DFT results

formula	space group	case	functional	remark	result
hafnium oxide HfO2	Pca2_1	H interstitial defect, in the lowest form on its migration path	r2SCAN meta-GGA	not checked against measurements	relaxation volume at charge -1, Fermi level at the top of the valence band 3.5 Å^3; relaxation volume for q = -1, E_F at the CBM 1.7 Å^3
4H-SiC	-	F–As defect pair (F_C–As_Si), in its lowest form at each charge	DD-r²SCAN	not checked against measurements	relaxation volume at charge +2, Fermi level at the top of the valence band 7.3 Å^3; relaxation volume for q = +2, E_F at the CBM 8.2 Å^3; linear strain dependence of the formation energy under in-plane biaxial tension on (001), defect charge +2, Fermi level pinned at the valence band edge -308 meV/%; strain derivative of the defect formation energy for uniaxial stress along [100] (tensile strain positive), charge state +2, E_F at the VBM, minimum over defect orientations -166 meV/%; maximum strain derivative of the defect formation energy over orientations, uniaxial tension along [100], charge state +2, Fermi level at the VBM -36 meV/%